We ran PBE0-D3(BJ) on r2SCAN+rVV10 geometries on the reaction Si-N + HBr → Si-Br + H-N of one molecule with one Si-N bond in hydrogenated amorphous SiCN with 39 atomic percent hydrogen (simulated as Si₃₆N₂₂C₂₈H₅₄) (one site chosen for a low-lying TS, bond length 1.76 Å, attacked Si neighbors: 1 H + 1 N + 2 C, leaving N neighbors: 3 Si, angles to the bond: 112°, 128°) (remark: barely checked against measurements; the glass is a bond-switching model; probably about 0.2 eV too low, to judge by coupled cluster on molecules; a higher saddle may lie on the way) and found that its saddle-point energy (isolated molecule + pristine glass taken as zero) is 0.05 eV.
We ran ωB97M-V//r2SCAN+rVV10 on the reaction [C2H3O2]* + AlMe2(OiPr) → Me* + [C2H3O2]AlMe(OiPr)* (AlMe2(OiPr) = isopropoxodimethylaluminium) at a full inhibitor layer of acetic acid (bound by AcOH + OH* → C2H3O2* + H2O; 5.4 per nm²) on amorphous Al2O3 with 7.2 OH per nm² (1.11 nm² cell) (remark: not checked against measurements; one patch of a glass that a learned potential made; the reference layer relaxed to a lower form; the slab has a lower form) and found that its transition-state energy relative to the separated reactants is 0.75 eV, its ETS − EIS, with the adsorbed state as initial state (IS) is 2.28 eV and its ΔE_rxn (separated reactants → adsorbed products) is 0.13 eV.